Calculated properties

crystal & symmetry & method & remark & proportion of states on the magnetic ions at the poorer edge of the DMFT band gap, defined as 0 if the gap is absent or set by a broad band [%] \\
\hline
NdRuSi$_{2}$ & P2$_{1}$/m, No. 11 & r2SCAN+DMFT at 600 K with a fixed double counting & 4f levels left out & 0.00 \\